Computed values

According to DFT (r2SCAN), Ag on Al's site in Ni2Al3 (P-3m1) (the lowest of the inequivalent sites) (remark: not checked against measurements) has a solution energy (against bulk Ag and bulk Al) of 1.87 eV. At the PBE0-D3(BJ) on r2SCAN+rVV10 geometries level, one He atom in amorphous Si44O66 (SiOₓ, x = 1.5) (lowest-energy site in one cell, centered 3.1 Å from the nearest atom of the pristine glass, shortest contact He–O 3.11 Å) (remark: not checked against measurements; the glass is a bond-switching model) shows a solution energy (from the free gas, negative if bound) of -0.05 eV. At the optB86b-vdW on r2SCAN geometries level, the Na interstitial in iridium dioxide (P42/mnm, tetragonal) (remark: not checked against measurements) shows a solution energy (against bulk Na) of 1.26 eV. According to rev-vdW-DF2 on r2SCAN+rVV10 geometries, one Cl2 molecule in glassy GeS2 (lowest-energy site in one cell, centered 1.41 Å from the nearest atom of the pristine glass, shortest contact Cl–S 2.76 Å) (remark: not checked against measurements; a learned potential made the glass; for the intact gas, which may also react with the glass) has a solution energy (from the free gas, negative if bound) of -0.56 eV. According to r2SCAN+rVV10, one Xe atom in a-Si:H (10% H, H12Si108 cell) (lowest-energy site in one cell, centered 2.13 Å from the nearest atom of the pristine glass, shortest contact Xe–H 2.62 Å) (remark: not checked against measurements; a learned potential made the glass) has a solution energy (from the free gas, negative if bound) of 0.63 eV and a zero-point correction to the solution energy of 0.01 eV. At the DFT (r2SCAN) level, Co_i in amorphous SrTiO3 (charge state +1, EF at midgap, averaged over the lowest-energy site of each cell) (remark: not checked against measurements; a learned potential made the glass) shows a solution energy (against bulk Co) of 0.52 eV and a solution energy (against a free Co atom) of -4.10 eV. According to HSE06 on r2SCAN geometries, an interstitial Y solute atom in hydrogenated amorphous silicon carbonitride SiCN:H (21% H) (charge state +3, EF at midgap, averaged over the lowest-energy site of each cell) (remark: not checked against measurements; the glass is a bond-switching model; the guest binds to a flaw of the glass in some cells; the glass settled further in some cells) has a solution energy (against a free Y atom) of -4.55 eV. According to DFT (r2SCAN), Mn on N's site in Ta5N6 (P63/mcm) (remark: not checked against measurements; the ideal crystal is unstable in this method; a structure wasn't relaxed in its final electronic state; the lone guest isn't fully relaxed) has a solution energy (against bulk Mn and N2) of 4.22 eV. According to PBEsol on r2SCAN geometries, Be on the Si site in rhodium silicide (Pnma, orthorhombic) (Δμi ≤ 0 and vacancy E_f ≥ 0 as the only bounds on the rich limits, no limits from other compounds) (remark: not checked against measurements) has a solution energy (Rh-rich, Be from bulk Be) of -0.57 eV and a solution energy (Si-rich, Be from bulk Be) of 1.20 eV. According to DFT (r2SCAN), the Sn interstitial in Ti2CN (I41/amd, tetragonal) (alloy with an ordered atomic arrangement) (remark: not checked against measurements; it pushes an atom of N off its site) has a solution energy (against bulk Sn) of 12.79 eV. According to DFT (r2SCAN), Cr on the Si site in zirconium disilicide (Cmcm, orthorhombic) (most stable of the symmetry-inequivalent sites) (remark: not checked against measurements) has a solution energy (against bulk Cr and bulk Si) of 1.16 eV. According to RPBE on r2SCAN geometries, Re on the Al site in rhodium aluminide (Pm-3m, cubic) (remark: not checked against measurements) has a solution energy (against bulk Re and bulk Al) of 4.06 eV. According to RPBE on r2SCAN geometries, Be on C's site in W2C (P-31m) (the lowest of the inequivalent sites, rich limits set by the pure elements or spontaneous vacancies, ignoring other compounds) (remark: not checked against measurements) has a solution energy (W-rich, Be from bulk Be) of 1.47 eV and a solution energy (C-rich, Be from bulk Be) of 1.57 eV. At the PBEsol on r2SCAN geometries level, Cr on the Ni site in nickel monosilicide (Pnma, orthorhombic) (Δμi ≤ 0 and vacancy E_f ≥ 0 as the only bounds on the rich limits, no limits from other compounds) (remark: not checked against measurements) shows a solution energy (Ni-rich, Cr from bulk Cr) of 1.32 eV and a solution energy (Si-rich, Cr from bulk Cr) of 0.14 eV. According to DFT (r2SCAN), an extra Mo atom in amorphous Y2O3 (charge +3, Fermi level at mid-gap, mean over cells' lowest sites) (remark: not checked against measurements; a learned potential made the glass; the glass settled further in some cells) has a solution energy (against bulk Mo) of 0.72 eV and a solution energy (against a free Mo atom) of -4.89 eV. According to RPBE on r2SCAN geometries, the Mn interstitial in vanadium aluminum carbide (P63/mmc, hexagonal) (remark: not checked against measurements) has a solution energy (against bulk Mn) of 3.21 eV. At the DFT (r2SCAN) level, the bound Cl–vacancy pair, with the vacancy on the C site, in niobium(IV) carbide (Fm-3m, cubic) (Cl adjacent to 6 Nb and 12 C, including the cost of creating the C vacancy, relative to gas-phase Cl2 and pure carbon) (remark: not checked against measurements; the defect's cell may have distorted, which slightly raises its energy) shows a solution energy (without zero-point energy) of 1.89 eV and a solution energy (with zero-point energy) of 1.92 eV. At the r2SCAN+rVV10 level, one triplet O2 molecule in glassy ZrSiO4 (deepest energy well in a single cell, centered 2.52 Å from the closest atom of the undisturbed matrix, with a closest O–O contact of 2.63 Å) (remark: not checked against measurements; a learned potential made the glass; bonds of the glass change; the search can miss sites where the gas takes an electron or reacts) shows a solution energy (from the free gas, negative if bound) of 0.05 eV and a zero-point correction to the solution energy of 0.04 eV. At the optB86b-vdW on r2SCAN geometries level, Au on V's site in VN (P-6m2) (rich limits set by the pure elements or spontaneous vacancies, ignoring other compounds) (remark: not checked against measurements) shows a solution energy (V-rich, Au from bulk Au) of 7.47 eV and a solution energy (N-rich, Au from bulk Au) of 4.74 eV. At the rev-vdW-DF2 on r2SCAN+rVV10 geometries level, one N2 molecule in borosilicate glass with an atomic ratio B:Si = 4:15 (modeled as Si30B8O72) (lowest-energy site in one cell, centered 3.16 Å from the nearest atom of the pristine glass, shortest contact N–O 3.08 Å) (remark: not checked against measurements; the glass is a bond-switching model) shows a solution energy (from the free gas, negative if bound) of -0.27 eV. At the DFT (r2SCAN) level, the Fe interstitial in molybdenum monocarbide (P-6m2, hexagonal) (remark: not checked against measurements) shows a solution energy (against bulk Fe) of 5.93 eV. According to PBEsol on r2SCAN geometries, Ca on Al's site in OsAl (Pm-3m) (remark: not checked against measurements) has a solution energy (against bulk Ca and bulk Al) of 3.59 eV. At the optB86b-vdW on r2SCAN geometries level, Mg on the Mo site in molybdenum phosphide (P-6m2, hexagonal) (remark: not checked against measurements) shows a solution energy (against bulk Mg and bulk Mo) of 1.55 eV. At the PBEsol on r2SCAN geometries level, Ni on the C site in Ti2AlC (P63/mmc, hexagonal) (remark: not checked against measurements) shows a solution energy (against bulk Ni and diamond) of 3.11 eV. According to r2SCAN+rVV10, one Ne atom in glassy Y2Si2O7 (lowest-energy site in one cell, centered 2.56 Å from the nearest atom of the pristine glass, shortest contact Ne–O 2.64 Å) (remark: not checked against measurements; a learned potential made the glass) has a solution energy (from the free gas, negative if bound) of -0.03 eV and a zero-point correction to the solution energy of 0.02 eV. According to RPBE on r2SCAN geometries, Cd on the Sc site in scandium trialuminide (Pm-3m, cubic) (Δμi ≤ 0 and vacancy E_f ≥ 0 as the only bounds on the rich limits, no limits from other compounds) (remark: not checked against measurements) has a solution energy (Al-rich, Cd from bulk Cd) of 1.39 eV and a solution energy (Sc-rich, Cd from bulk Cd) of 3.14 eV. According to DFT (r2SCAN), interstitial Sb in Ti2N (P42/mnm) (remark: not checked against measurements) has a solution energy (against bulk Sb) of 5.87 eV. At the DFT (r2SCAN) level, an interstitial La solute atom in hydrogenated amorphous silicon carbonitride SiCN:H (21% H) (charge state +2, EF at midgap, averaged over the lowest-energy site of each cell) (remark: not checked against measurements; the glass is a bond-switching model; the guest binds to a flaw of the glass in some cells; the glass settled further in some cells; charge or spin leaves the guest in some cells) shows a solution energy (against bulk La) of -2.06 eV and a solution energy (against a free La atom) of -5.99 eV. According to optB86b-vdW on r2SCAN geometries, interstitial Pd in WC (P-6m2) (remark: not checked against measurements) has a solution energy (against bulk Pd) of 11.29 eV. According to RPBE on rescaled r2SCAN geometries, the bound He–vacancy pair, with the vacancy on the Ir site, in IrAl (Pm-3m, cubic) (He coordinated by 8 Al and 6 Ir, vacancy formation energy included, He referenced to He gas and removed Ir to elemental Ir) (remark: not checked against measurements; the real crystal is probably full of vacancies, unlike this ideal one) has a solution energy (without zero-point energy) of 2.25 eV and a solution energy (with zero-point energy from r2SCAN) of 2.35 eV. At the optB86b-vdW on r2SCAN geometries level, Ca on the Nb site in niobium trialuminide (I4/mmm, tetragonal) (remark: not checked against measurements) shows a solution energy (against bulk Ca and bulk Nb) of 2.20 eV. According to DFT (r2SCAN), an extra Sr atom in hydrogenated amorphous silicon carbide (SiC:H) with 42% H (charge 0, mean over cells' lowest sites) (remark: not checked against measurements; the glass is a bond-switching model) has a solution energy (against bulk Sr) of -0.41 eV and a solution energy (against a free Sr atom) of -2.24 eV.